crystal	symmetry	case	method	mean NN distance [Å]	slab thickness d between the centres of the outermost atoms [Å]	minimum nearest-neighbour distance [Å]
BaFe2Se4	I4/m	(100) surface, 3.8 Å film	DFT-r2SCAN	2.480	3.230	2.310
SrBi₂O₆(112̄0)	P3̄1m	8.4 Å film	DFT-r2SCAN	2.111	7.590	1.965
Ca8Mg2Rh	C2/m	(001) surface, 13.4 Å film	DFT-r2SCAN	3.100	11.99	2.733
MgY3Pd2CuAl2	Amm2	(010) surface, 12.3 Å film	DFT-r2SCAN	2.740	11.03	2.552